Simulation summary

W in an interstitial position in monoclinic hafnium oxide (spin-polarized, total moment 1 μB at charge state +3 and 0 μB at charge state +2) was studied in HSE06 hybrid DFT (remark: the host also self-traps holes; such values missed their lab check), where its full width at half maximum of the emission band at 0 K for hole capture at charge +2 equals 0.47 eV.
Within HSE06 hybrid DFT, a H–Mg defect pair (H<sub>i</sub>–Mg<sub>Al</sub>) in w-aluminum nitride (spin-polarized, total moment 1 μB at charge state -1 and 0 μB at charge state -2) (remark: one charge is never the lowest (negative U); the pair isn't bound at some charges; such values missed their lab check) is found to have a free-to-bound emission linewidth at 0 K (electron capture in charge state -1) of 0.80 eV and a full width at half maximum of the emission band at 0 K for hole capture at charge -2 of 0.64 eV.
Within r2SCAN meta-GGA, Bi on Si's site next to Bi on Si's site in diamond cubic Si in Fd-3m (net spin 0 μB at charge +2 and 1 μB at charge +1) (remark: one charge is never the lowest (negative U); the pair isn't bound at some charges; depends on the cell's size; such values missed their lab check) is found to have a free-to-bound emission linewidth at 0 K (electron capture in charge state +2) of 0.04 eV and a full width at half maximum of the emission band at 0 K for hole capture at charge +1 of 0.04 eV.
A C–B defect pair (C<sub>N</sub>–B<sub>Si</sub>) in beta-silicon nitride (at the N site with 3 Si neighbors (average distance 1.73 Å), spin moment 0 μB in the +2 charge state and 1 μB in the +1 charge state) was studied in r2SCAN meta-GGA (remark: a lower electronic state was found; one charge would lose its carrier to a band; such values missed their lab check), where its free-to-bound emission linewidth at 0 K (electron capture in charge state +2) equals 0.62 eV.
A C substitutional on O in hexagonal lanthanum oxide in P-3m1, no. 164 (spin state with total moment 0 μB for defect charge +4 and 1 μB for defect charge +3, metastable form of the defect at charge +3) was studied in DD-r2SCAN (remark: it has rearranged away from the named sites; one charge is never the lowest (negative U); such values missed their lab check), where its free-to-bound emission linewidth at 0 K (electron capture in charge state +4) equals 0.45 eV.
W in an interstitial position in corundum (alumina) (spin-polarized, total moment 2 μB at charge state +2 and 1 μB at charge state +1) was studied in HSE06 hybrid DFT (remark: such values missed their lab check), where its free-to-bound emission linewidth at 0 K (electron capture in charge state +2) equals 0.73 eV and its full width at half maximum of the emission band at 0 K for hole capture at charge +1 equals 0.73 eV.
Interstitial H in cubic Y2O3 in Ia-3 (net spin 0 μB at charge +1 and 1 μB at charge 0) was studied in r2SCAN meta-GGA (remark: one charge is never the lowest (negative U); the host also self-traps holes; such values missed their lab check), where its full width at half maximum of the emission band at 0 K for hole capture at charge 0 equals 0.55 eV.
Within HSE06 hybrid DFT, a S substitutional on O in HfZrO<sub>4</sub> (HZO) in Pc, no. 7 (2Hf+1Zr-coordinated O site (mean 2.11 Å), net spin polarization 1 μB in the +3 charge state and 0 μB in the +2 charge state, +3 state taken in its metastable configuration) (remark: one charge is never the lowest (negative U); such values missed their lab check) is found to have a free-to-bound emission linewidth at 0 K (electron capture in charge state +3) of 0.58 eV.
C on O's site in monoclinic ZrO2 in P21/c (on the O site with 3 Zr neighbours at a mean 2.09 Å, net spin 2 μB at charge +2 and 1 μB at charge +1, in a metastable form at charge +1) was studied in HISS (remark: one charge is never the lowest (negative U); the spin is unsure; the host also self-traps holes; such values missed their lab check), where its full width at half maximum of the emission band at 0 K for hole capture at charge +1 equals 0.59 eV.
A vacancy of Ge next to interstitial Li in diamond-cubic Ge in Fd-3m (net spin 2 μB at charge -1 and 1 μB at charge -2) was studied in r2SCAN meta-GGA (remark: the spin is unsure; depends on the cell's size; less sure for a partly filled level; such values missed their lab check), where its full width at half maximum of the emission band at 0 K for hole capture at charge -2 equals 0.05 eV.
A Cu substitutional on Al in rhombohedral perovskite lanthanum aluminate (spin-polarized, total moment 0 μB at charge state +2 and 1 μB at charge state +1) was studied in DD-r2SCAN (remark: the spin is unsure; a lower electronic state was found; such values missed their lab check), where its free-to-bound emission linewidth at 0 K (electron capture in charge state +2) equals 0.55 eV.